crystal  theory  surface formation energy [J/m^2]  potential at the clearing threshold [eV]  mean surface stress τ [N/m]  distance in chemical potential to a phase boundary [eV]  E_seg [eV]
Bi in Si(001) under +1.5% strain exposed to Br at Δμ_Br = −0.45 eV  VASP (PBE)  0.730  -0.963  -0.0502  0.47  -2.01